Calculated properties

Ru2CoAl2(001) [I4/mmm], 7.0 Å thin film by DFT-PBEsol -> net magnetic moment μ 0.53 μB/atom
aluminum diboride (AlB2), (10-11) surface slab, thickness ≈ 10 Å, Mn substituted for the outermost Al by PBEsol+SOC -> net magnetic moment μ 0.41 μB/atom
Co3Ge2 [R-3m] by DFT-r2SCAN -> net magnetic moment μ 0.60 μB/atom
vanadium dioxide (VO2) [C2/m] by LAK -> net magnetic moment μ 0.33 μB/atom